Calculations on the reaction Rh(acac)(CO)2(g) + 49/4 O3(g) → Rh(s) + 7 CO2(g) + 5/4 H2(g) + 49/4 O2(g) + 9/4 H2O(g) (acac: acetylacetonate) with ωB97M-V with measured sublimation enthalpies (remark: this method missed its lab check) yield a reaction enthalpy at 298 K of -50.39 eV. Calculations on the reaction SiHN(C(CH3)(NCH(CH3)2))(CH(CH3)2)* → iPr-amd* + SiH* on Ni/Si-terminated NiSi(010) (axes b < a < c) (iPr-amd: N,N'-diisopropylacetamidinate) with r2SCAN+rVV10//rev-vdW-DF2 (remark: not checked against measurements) yield a ΔE_rxn (species adsorbed separately) of -0.81 eV. Calculations on gaseous InH2 (name: indium dihydride) with ωB97M-V without VV10//ωB97X-D3(BJ) (remark: not checked against measurements) yield a static isotropic electronic polarizability α_iso of 7.30 Å³. Calculations on the gas-phase reaction HN(CH3)2 + cyclo[OSiH2OSiH2OSiH2] → CH3N(CH3)SiH2OSiH2OSiH2OH (second reactant: a molecular model of a siloxane ring of three Si; surface modeled: silica) with transition-state theory with Eckart tunneling on ωB97M-V//ωB97X-D3(BJ) (remark: not checked against measurements) yield a common logarithm of the limiting high-pressure reaction probability per collision at 100 °C of -16.9, a common logarithm of the limiting high-pressure reaction probability per collision at 200 °C of -14.4, a common logarithm of the limiting high-pressure reaction probability per collision at 300 °C of -12.7 and a common logarithm of the limiting high-pressure reaction probability per collision at 400 °C of -11.6. With HSE06, we obtain for an N dangling bond (backed by two Si) with added H near the interface of SiO2 on Si3N4 (model 2) (1.2 Å into the amorphous Si3N4 from interface 2) (remark: one site in one model; a metastable level; the glass itself may hold the carrier; a lower structure may be missing; this method missed its lab check) a thermodynamic charge-state transition energy (+2/+1) measured from the valence band top of amorphous Si3N4 of 0.38 eV. Calculations on the gas-phase dissociation Co(EtCp)H⁻ → Co(EtCp)⁻ + H with ωB97M-V//ωB97X-D3(BJ) (remark: not checked against measurements) yield a D(0 K) of 3.42 eV. Calculations on RuO(acac)* → Ru(acac)* + O* on the Ru(0001) surface (acac: acetylacetonate) with optB88-vdW//rev-vdW-DF2 (remark: the same calculation in rev-vdW-DF2 missed its lab check) yield an E_a from the adsorbed reactant of 0.43 eV. With rev-vdW-DF2, we obtain for HBr on Mo(111) a zero-point energy change on adsorption (ΔZPE) of 0.02 eV, a sum of net atomic Bader charges over the adsorbate of -0.08 e, a change in work function due to adsorption of one adsorbate per 1.2 nm² of -0.33 eV and an ω_max of the adsorbate (harmonic) of 2080 1/cm. With r2SCAN+rVV10, we obtain for polar o-phase HfO2 with Ce replacing 12.5% of the cations plane by plane, in adjacent cation planes normal to its a axis (polarization flipped uniformly in a stress-free Hf28Ce4O64 cell, polar layers and nonpolar spacers trading roles) (remark: another path to the same state is lower) a saddle-point volume per cation site of 36.38 Å³ and a calculated band gap (at the transition state) of 2.4 eV. With rev-vdW-DF2, we obtain for the surface step SiCH3* + H* → CH4* + Si* over Co/Si-terminated CoSi(100) a C–Si distance in the transition state, breaking bond of 2.23 angstrom, a C···H distance in the TS geometry (bond making) of 1.47 angstrom, a ν_imag of the transition state (magnitude, slab frozen) of 1237 1/cm, a net adsorbate charge at the transition state from Bader analysis of 0.24 e and a ZPE correction to E_a,fwd of -0.09 eV. With r2SCAN + T-matrix and Boltzmann transport, we obtain for substitutional F in Si-I (neutral, 1 unpaired electron, F relaxed off the site, like an interstitial beside a vacancy, 1e20 defects/cm³, 300 K, relaxation-time approximation) (remark: this method missed its lab check; leaves out scattering by the defect's spin or reorientation; rough, as its spin state depends on the k-points; rough, as an atom is too loosely held to be harmonic) a phonon frequency at 50% thermal conductivity accumulation of 1.2 THz and a phonon MFP at 50% thermal conductivity accumulation of 840 nm. With r2SCAN+rVV10, we obtain for a Pbcn ZrO2 (100) slab in vacuum (4 cation layers) (hkl relative to a 5.0 Å × 5.6 Å × 5.2 Å cell, unpassivated) (remark: not checked against measurements; the Pbcn crystal isn't quite a minimum; the film left that phase as it relaxed, and what it became depends on the search) an average metal–oxygen bond distance for surface O bonded to 2 cations of 1.98 angstrom, an average Bader charge of surface O_2c of -1.21 e, an average metal–oxygen bond distance for surface O bonded to 4 cations of 2.30 angstrom and an average Bader charge of surface O_4c of -1.38 e. With a collision-limit estimate on PBE0-D3(BJ), we obtain for the gas-phase reaction GeF4(NH3) → GeF4 + NH3 (remark: not checked against measurements) a common logarithm of an upper bound on the high-pressure-limit rate constant in s⁻¹ at 200 °C of 9.3, a common logarithm of an upper bound on the high-pressure-limit rate constant in s⁻¹ at 300 °C of 10.6 and a common logarithm of an upper bound on the high-pressure-limit rate constant in s⁻¹ at 400 °C of 11.5. Calculations on the rubidium–strontium neutral-atom pair in isolation (μ < 0 if Sr is δ−, lowest-energy electronic solution found) with scalar-relativistic r2SCAN yield a dipole moment at a separation of 2.2 Å of -1.98 D, a dipole moment at a separation of 2.4 Å of -2.92 D, a dipole moment at a separation of 2.6 Å of -3.62 D, a dipole moment at a separation of 2.8 Å of -4.05 D, a dipole moment at a separation of 3 Å of -4.33 D and a dipole moment at a separation of 3.25 Å of -4.60 D. Calculations on HfCl4 adsorbed on a full inhibitor layer of bis(dimethylamino)dimethylsilane (bound by SiMe2(NMe2)2 + H* → SiC4H12N* + C2H7N; 1.7 per nm²) on amorphous HfO2 film surface with an areal OH density of 6.7/nm² (1.19 nm² supercell) with ωB97M-V//r2SCAN+rVV10 (remark: not checked against measurements; includes a rearrangement of the surface; one patch of a glass that a learned potential made) yield an adsorption energy for molecular (undissociated) adsorption, negative if favourable of -2.52 eV. Calculations on an O vacancy near the interface of SiO2 on the polar faces of GaN (3.6 Å into the amorphous SiO2 from interface 1, the Ga face, (0001), of GaN against SiO2, at a site bonded to 2 Si, Fermi level at the VBM of GaN, against O2 molecules) with HSE06 (remark: one site in one model; a nearby site is lower; a lower state of another sort isn't counted; not checked against measurements) yield a defect formation energy E_f for q = +1 of 3.85 eV. Calculations on the removal of one surface atom as LaF3(g) on reconstructed hydroxylated (0001) surface of hexagonal La2O3, carrying OH groups, following adsorption of 5.0 HF per nm² (1.20 nm² surface cell) with RPBE//r2SCAN+rVV10 (remark: not checked against measurements; a rebuilt layer, which a real surface needn't reach; an upper bound) yield a minimum removal energy over the sites sampled, any ligands coming from the surface of 2.32 eV. With ωB97M-V//ωB97X-D3(BJ), we obtain for gaseous Be(OH) (name: hydroxoberyllium) a Be 2s contribution to the orbital from which the electron is removed in vertical ionisation of 82 %, a fraction of the orbital vacated by vertical ionization not spanned by the occupied free-atom shells of 13 % and a √⟨r²⟩ of the orbital emptied upon vertical ionization of 1.5 angstrom. With rev-vdW-DF2, we obtain for H elimination from adsorbed cyclo[CH2CH2CH2CH2CH2] to adsorbed cyclo[CH2CH2CH2CH2CH] plus adsorbed H on the Si-terminated Mo3Si(110) surface (remark: the barrier may be too low, as DFT didn't follow the whole path) a C–H distance in the transition state, breaking bond of 1.80 angstrom, a ν_imag of the transition state (magnitude, slab frozen) of 46 1/cm, a net adsorbate charge at the transition state from Bader analysis of -0.69 e and a ZPE correction to E_a,fwd of -0.11 eV. Calculations on B atom adsorbed on the Pt(111) surface with RPBE//rev-vdW-DF2 (remark: the same calculation in rev-vdW-DF2 missed its lab check) yield a formation energy relative to BH3(g) and H2(g) of -1.25 eV. With r2SCAN+rVV10, we obtain for wurtzite AlN:Hf with 6.25% cation-site substitution and 2.08% of cation sites vacant for charge compensation ((0001) thin film under 0% biaxial strain, one quasirandom Al44Hf3N48 supercell) (remark: not checked against measurements) an open-circuit longitudinal sound velocity along the c axis of 9.62 km/s. Calculations on a Zn atom (neighbours O at 1.92, 1.94, 2.02 and 2.03 Å; nearest metal Ga at 3.06 Å; 2.67 Å from the defect) at interstitial H (charge +1; as a hydroxyl; nearest metals Zn at 2.5 Å, Zn at 2.5 Å, In at 2.6 Å, Zn at 2.7 Å and Ga at 3.1 Å) in amorphous InGaZnO4 with HSE06 ΔSCF on r2SCAN geometries (remark: not checked against measurements; a learned potential made the glass; includes a lasting rearrangement of the glass; without the cell's charged background, about 0.2 eV higher per unit of positive charge) yield a XPS chemical shift ΔE_b of the Zn 2p level relative to its mean in the defect-free film of -0.46 eV. With r2SCAN+rVV10, we obtain for In on B's site in free-standing monolayer h-BN (remark: the electrons may not be bound; the conduction band edge is a weakly bound state; such values missed their lab check) a (-/2-) thermodynamic transition level below the conduction band edge of -0.44 eV. Calculations on an unsupported ultrathin film of alpha-phase Ga2O3 (corundum, R-3c) consisting of 10 cation layers parallel to (01-12) (hkl relative to a 5.0 Å × 5.0 Å × 13.4 Å cell, unpassivated) with r2SCAN+rVV10 (remark: this method missed its lab check) yield a deviation of the cation interplanar spacing d_1,2 from its bulk value (planes indexed from the surface, averaged over the two film surfaces) of -10.1 %, a deviation of the cation interplanar spacing d_2,3 from its bulk value (planes indexed from the surface, averaged over the two film surfaces) of 3.1 %, a deviation of the cation interplanar spacing d_3,4 from its bulk value (planes indexed from the surface, averaged over the two film surfaces) of -1.3 %, a deviation of the cation interplanar spacing d_4,5 from its bulk value (planes indexed from the surface, averaged over the two film surfaces) of 0.0 % and a deviation of the cation interplanar spacing d_5,6 from its bulk value (planes indexed from the surface, averaged over the two film surfaces) of -0.2 %.